Formula	Symmetry	Functional	Remark	Result
CsMg3ZnPAs2	Pmm2	MACE-MPA-0+D3(BJ) (machine-learned potential)	without LO-TO splitting	highest zone-center phonon 313 cm-1
NiAlMo$_{8}$Ta$_{2}$	P$\bar{1}$	PET-OMat-S (machine-learned potential)	-	shear modulus (Hill average) 75.26 GPa; Young's modulus (Hill average) 201.8 GPa; Poisson's ratio (Hill average) 0.341; longitudinal speed of sound in a polycrystal 5.405 km/s; transverse speed of sound in a polycrystal 2.657 km/s; elastic Debye temperature 354.2 K